{"formula": "wurtzite GaN", "sg": "P63mc", "case": "N on Ga's site, charge +3, Cs symmetry, local vibrational mode: the 3rd highest of 6", "xc": "r2SCAN meta-GGA", "E_kin(atom)/E_kin(mode) for N at 1.40 Å from the defect N (larger ratio of 2 such atoms)": 0.31, "mode KE fraction on an N neighbour at 1.40 Å from the defect N (lower value of 2 such neighbours)": 0.30, "mode kinetic energy fraction on N at 1.31 Å from the defect's N": 0.25, "kinetic energy distribution (KED) fraction for the N atom in the defect": 0.12}